Within r2SCAN+rVV10, the MoSeS(0001) surface (P-3m1, #164) (terminated by S over Mo) is found to have a cleavage energy E<sub>cl</sub> of 23.1 meV/Å^2 and a mean of the two principal surface stresses (tension positive) of 0.2 N/m.